Simulation summary

Compound; Space group; Method; Remark; Highest phonon wavenumber at q = 0 (without LO–TO splitting) [1/cm]
RuRh2NiAl4 intermetallic; No. 99; SevenNet-0 (machine-learned potential); without LO-TO splitting; 372